First-principles data

the reaction HCHO* → CH2* + O* on Rh(111) | optB88-vdW//rev-vdW-DF2 (remark: not checked against measurements) | energy of reaction with all species adsorbed separately: -0.24 eV
Al(CH$_3$)Br$_2$ on the Al-terminated (110) surface of Al$_3$Ta | rev-vdW-DF2 (remark: this method missed its lab check on binding energies) | G$_{ads}$ (harmonic), 10 Pa, 200 °C: -0.75 eV | G$_{ads}$ (harmonic), 10 Pa, 300 °C: -0.48 eV | G$_{ads}$ (harmonic), 10 Pa, 400 °C: -0.22 eV
gas-phase electron-impact dissociative ionization e + VO(NH$_2$)$_3$ → VO(NH$_2$)$_2$⁺ + NH$_2$ + 2e | B2GP-PLYP-D3(BJ)//ωB97X-D3(BJ) (remark: not checked against measurements) | thermodynamic threshold (T = 0 K): 10.73 eV
gallium monophosphide (GaP) [#216], (110) antiphase boundary, after sliding sideways from the ideal structure, with 2×10²⁰ free holes per cm³ | LDA on r2SCAN geometries (remark: not checked against measurements) | fault energy per unit area: 472 mJ/m²
homogeneous gas-phase protolytic reaction between PtCl2(CO)2 and N2H4 producing Pt(NH2NH)Cl(CO)2 and HCl | r2SCAN-D4//ωB97X-D3(BJ) (remark: the same calculation in ωB97M-V missed its lab check on transition metals' reaction enthalpies) | heat of reaction ΔH at 298 K: 47.1 kJ mol⁻¹
rutile TiO$_2$ with 1 Ti replaced by Be and 2 O by F in a supercell of 8 formula units, lowest arrangement found, stress-free, space group Cm, the ideal rutile cell's axes a ≤ b, single domain at 0 K and fixed strain | PBEsol (remark: the same calculation in r2SCAN+rVV10 missed its lab check; the cell is polar, so this may be a frozen ferroelectric's response; undoped rutile TiO2 comes out much too soft) | average static permittivity ⟨ε$_s$⟩: 80.8 | static dielectric constant along a: 78.4 | total (electronic + ionic) dielectric constant along b: 64.5 | static relative permittivity along the c axis: 99.6
glassy Zr$_2$Al$_2$O$_7$, reaction Zr-O + H2O → Zr-OH + H-O of one molecule with one Zr-O bond, at one 2.23 Å bond picked for a low transition state, with the attacked Zr bonded to 7 O, and the leaving O to 3 Zr at angles of 87° and 146° to the bond | r2SCAN+rVV10 (remark: a learned potential made the glass; other bonds change too; the molecule falls apart with no barrier) | ΔE$_{ZPE}$ for the reaction (starting from the free gas and the empty glass): 0.16 eV
antipolar orthorhombic (Pbca) Hf0.5Zr0.5O2, stress-free, one quasi-random Hf16Zr16O64 cell | PBEsol (remark: not checked against measurements) | energy relative to the polar o-phase (Pca2_1): -14.0 meV per formula unit
gaseous SiMe3I, name: iodotrimethylsilane | B2GP-PLYP-D3(BJ)//ωB97X-D3(BJ) (remark: not checked against measurements; the ion is at best metastable) | VDE (fragmented anion, loosely held together): 3.26 eV
vapor-phase elimination of atomic O from RuO$_2$H to give Ru(O)H | CCSD(T)//ωB97X-D3(BJ) (remark: not checked against measurements; some of this molecule's thresholds have a large triples correction) | ΔE$_{diss}$(0 K): 5.41 eV
amorphous In$_2$O$_3$ with one O atom replaced by N, charge +1, as N bonded to an O, with O bonded to In at 2.18 Å, In at 2.23 Å, In at 2.59 Å, and N bonded to In at 2.08 Å, In at 2.13 Å, In at 2.33 Å | r2SCAN (remark: a learned potential made the glass) | O–N bond distance: 1.525 angstrom | highest harmonic LVM wavenumber of the defect in a rigid host: 755 cm-1 | Bader charge q$_{Bader}$ of that O: -0.86 e | Bader charge q$_{Bader}$ of that N: -0.91 e
Al(CH$_3$)$_3$ adsorbed at the Al-terminated γ-TiAl(110) surface | optB88-vdW//rev-vdW-DF2 (remark: the same calculation in rev-vdW-DF2 missed its lab check; some starts fell apart, so it may be short-lived) | adsorbate binding energy (negative = attractive): -0.94 eV | formation energy relative to Al(s), CH$_4$(g) and H$_2$(g): 0.88 eV